Simulation summary

MACE-MPA-0 (machine-learned potential) predicts that a neutral nitrogen vacancy (V$_\text{N}$) in Nb$_{6}$CN$_{2}$ (No. 164) (relative to the pure elements, supercell of 36 atoms) has a formation energy of 2.56 eV.